DFT results

Crystal & Space group & Theory & Remark & Result & observed \\
\hline
LaAlO3 & P21/m & r²SCAN & - & G_Hill 60.74 GPa; Young's modulus (Voigt–Reuss–Hill average) 157.1 GPa; VRH Poisson's ratio 0.293; longitudinal wave velocity of the polycrystalline aggregate 6.413 km/s; polycrystalline shear wave velocity 3.468 km/s & - \\
hexagonal Y2O3 & P-3m1 & r²SCAN & - & G_Hill 51.74 GPa; Young's modulus (Voigt–Reuss–Hill average) 139.4 GPa; elastic stiffness c11 261.6 GPa; elastic stiffness c12 148.6 GPa; elastic stiffness c13 100.6 GPa & Y2O3 (Ia-3): shear modulus 67 GPa, Young's modulus 175 GPa (298 K) \\
Zr2MoSi2 & C2/m & MACE-MPA-0 (machine-learned potential) & - & G_Hill 75.51 GPa; Young's modulus (Voigt–Reuss–Hill average) 197.1 GPa; VRH Poisson's ratio 0.305; longitudinal wave velocity of the polycrystalline aggregate 6.530 km/s; polycrystalline shear wave velocity 3.460 km/s; Debye temperature from elastic constants 442.5 K & - \\
TaCoNiAl5 & Pmm2 & EAM (force field) & doubtful: it relaxed to a cell whose proportions differ from the given one's by over 8% & G_Hill 31.30 GPa; Young's modulus (Voigt–Reuss–Hill average) 84.68 GPa; VRH Poisson's ratio 0.353; longitudinal wave velocity of the polycrystalline aggregate 4.825 km/s; polycrystalline shear wave velocity 2.300 km/s; Debye temperature from elastic constants 310.9 K & - \\